Calculated properties

Q: What does r2SCAN on HSE06 geometries give for a tin dopant on a gallium site next to a gallium vacancy defect in GaN (charge 0, spin 1, about Cs symmetry, nucleus: Ga with 4 N at 1.93 to 1.95 Å, 1.93 Å from the atom with the most spin, mean of 2 alike) (remark: the isotropic part lacks core polarization; in a test radical the isotropic part was over 25% off the all-electron value)?
A: The ⁶⁹Ga isotropic hyperfine coupling is -53.9 MHz and the Ga-69 dipolar hyperfine constant A_dip (A∥ = A_iso + 2A_dip) is 0.55 MHz.

Q: What does HSE06 hybrid DFT give for a rhenium dopant on a gallium site in monoclinic Ga₂O₃ (charge +2, spin 1, on the Ga site with 6 O at a mean 2.00 Å, about C1 symmetry, nucleus: Ga with 6 O at 1.90 to 2.19 Å, 3.18 Å from the atom with the most spin) (remark: the isotropic part lacks core polarization)?
A: The ⁶⁹Ga isotropic hyperfine coupling is 44.9 MHz and the Ga-69 dipolar hyperfine constant A_dip (A∥ = A_iso + 2A_dip) is 1.65 MHz.